Formula  Symmetry  Case  Functional  Remark  Result
CH3C(CH)OH* dissociation to CH3C(C)OH* + H* at the (211) surface of rhodium  -  -  rev-vdW-DF2  this method missed its lab check  activation barrier from the adsorbed reactant 0.48 eV
reaction Ta(N(CH3)2)3(NH3)* → Ta(N(CH3)2)2(NH3)* + N(CH3)2* on N-terminated ε-TaN(10-11)  -  -  RPBE//rev-vdW-DF2  -  activation barrier from the adsorbed reactant 0.38 eV
adsorbed SiN(CH3)2 on silicon-terminated MoSi2(10-11) (hexagonal polymorph)  -  -  r2SCAN+rVV10//rev-vdW-DF2  the same calculation in rev-vdW-DF2 missed its lab check  formation energy (against CH4(g), NH3(g), SiH4(g) and H2(g)) 0.34 eV
CpH adsorbed on Mo(321)  -  -  rev-vdW-DF2  -  zero-point energy change on adsorption -0.03 eV; net Bader charge on the adsorbate -0.81 e; work function change on adsorption (one adsorbate per 1.11 nm²) -0.43 eV; highest harmonic wavenumber of the adsorbate 3127 cm-1
Sr + Y system (two neutral atoms in free space)  -  lowest electronic state found, head-on collision, by centre-of-mass energy  scalar-relativistic ωB97M-V  not checked against measurements  distance of closest approach (at 1 eV) 2.695 Å; distance of closest approach (at 3 eV) 2.259 Å; distance of closest approach (at 10 eV) 1.849 Å; distance of closest approach (at 30 eV) 1.526 Å; distance of closest approach (at 100 eV) 1.192 Å; distance of closest approach (at 300 eV) 0.908 Å
bare 4H-SiC(11-20)  -  etch step CH3F(g) → CH3 (on 1 Si) + F (on 1 Si) (CH3F breaking its C-F bond), 1.07 nm² cell  r2SCAN+rVV10  -  zero-point correction to the activation barrier (from the adsorbed state) -0.12 eV; zero-point correction to the transition-state energy (relative to the separated reactants) -0.07 eV; zero-point correction to the adsorption energy before reaction 0.06 eV
BeTa2  I4/mcm  (001) top surface, current in that plane and perpendicular to [100], single crystal with fully diffuse surfaces  r2SCAN + a Boltzmann size-effect model  not checked against measurements; its bulk resistivity comes from a calculation that missed its lab check  square-wire resistivity at 295 K (5 nm wide) 60.2 μΩ cm; square-wire resistivity at 295 K (10 nm wide) 47.6 μΩ cm; square-wire resistivity at 295 K (20 nm wide) 41.6 μΩ cm
the gas-phase dissociative electron attachment e⁻ + FeCl2(CO)3 → FeCl(CO)3 + Cl⁻  -  -  B2GP-PLYP-D3(BJ)//ωB97X-D3(BJ)  not checked against measurements; a ground state's spin is unsure  thermochemical threshold energy at 0 K -1.38 eV